crystal & symmetry & theory & other spins edge below the valence band top [eV] & other spins edge above the conduction band bottom [eV] \\
\hline
C13H13ClCuN2O3 & P-1 & r2SCAN+rVV10 & 0.12 & 0.52 \\
Ca3Na3O8Os & R-3m & r²SCAN & 0.73 & 0.33 \\
CsNiPO4·6H2O & F-43m & r2SCAN+U & 0.10 & 0.17 \\
Cs5CaNi4F15 & P63/mmc & r2SCAN+U & 0.18 & 0.95 \\
Li2CrTc3O8 & R3m & r2SCAN+U & 0.62 & 0.40 \\
C8H12CuN6O6 & P-1 & r2SCAN+rVV10 & 0.35 & 0.11 \\
CeSSe2Tb & Cmcm & r2SCAN+rVV10 & 0.61 & 0.12 \\
FeMn3O8 & R-3m & r2SCAN+U+rVV10 & 0.24 & 0.29 \\